{"compound": "CaSn2Te3(10-10) slab", "space_group": "#164", "system": "film 7.7 angstroms in thickness", "method": "WC", "remark": "doubtful: it includes the strain energy of another functional's geometry", "γ_surf [J/m^2]": 0.52}
{"compound": "BaCuSi(100) slab", "space_group": "#129", "system": "film 8.3 angstroms in thickness", "method": "rev-vdW-DF2", "remark": "doubtful: it includes the strain energy of another functional's geometry", "γ_surf [J/m^2]": 0.79}
{"compound": "Ta8Sn(110) slab", "space_group": "#139", "system": "film 13.9 angstroms in thickness", "method": "HSE12s", "remark": "doubtful: it includes the strain energy of another functional's geometry", "γ_surf [J/m^2]": 3.13}
{"compound": "dihafnium nitride(10-10) slab", "space_group": "#164", "system": "film 16.7 angstroms in thickness", "method": "SevenNet-0 (machine-learned potential)", "γ_surf [J/m^2]": 2.00}
{"compound": "InAl2As2Sb(100) slab", "space_group": "#119", "system": "film 8.5 angstroms in thickness", "method": "r²SCAN", "γ_surf [J/m^2]": 0.66}
{"compound": "TiTa2NbC4", "space_group": "I-4m2", "system": "(100) surface, 8.8 Å film", "method": "rev-vdW-DF2", "remark": "doubtful: it includes the strain energy of another functional's geometry", "γ_surf [J/m^2]": 1.96}
{"compound": "Sc2AsSe", "space_group": "R-3m", "system": "(11-20) surface, 7.6 Å film", "method": "MACE-MPA-0 (machine-learned potential)", "γ_surf [J/m^2]": 1.00}
{"compound": "TaTi2SiC4", "space_group": "P3m1", "system": "(11-20) surface, 6.5 Å film", "method": "r²SCAN", "γ_surf [J/m^2]": 2.02}
{"compound": "GaAl4N2P3(100) slab", "space_group": "#119", "system": "film 7.2 angstroms in thickness", "method": "MACE-MPA-0+D3(BJ) (machine-learned potential)", "γ_surf [J/m^2]": 1.18}
{"compound": "NbW2Si6", "space_group": "I4/mmm", "system": "(110) surface, 4.5 Å film", "method": "PET-OMat-S (machine-learned potential)", "γ_surf [J/m^2]": 1.94}
{"compound": "CoPt2Ni(11-20) slab", "space_group": "#166", "system": "film 6.7 angstroms in thickness", "method": "vdW-DF-cx", "remark": "doubtful: it includes the strain energy of another functional's geometry", "γ_surf [J/m^2]": 2.72}
{"compound": "La3Al3Si(010) slab", "space_group": "#44", "system": "film 11.0 angstroms in thickness", "method": "r2SCAN+SOC", "remark": "doubtful: it includes the strain energy of another functional's geometry", "γ_surf [J/m^2]": 1.18}
{"compound": "TiRuSi(010) slab", "space_group": "#62", "system": "film 7.9 angstroms in thickness", "method": "PET-OMat-S (machine-learned potential)", "γ_surf [J/m^2]": 2.39}
{"compound": "CuTiGe(11-20) slab", "space_group": "#186", "system": "film 8.1 angstroms in thickness", "method": "WC", "remark": "doubtful: it includes the strain energy of another functional's geometry", "γ_surf [J/m^2]": 1.89}
{"compound": "Mn2Ge", "space_group": "P63/mmc", "system": "(10-10) surface, 14.2 Å film", "method": "SevenNet-0 (machine-learned potential)", "γ_surf [J/m^2]": 1.45}
{"compound": "Sr3Cu2Ga7", "space_group": "C2/m", "system": "(100) surface, 4.6 Å film", "method": "r²SCAN", "γ_surf [J/m^2]": 0.73}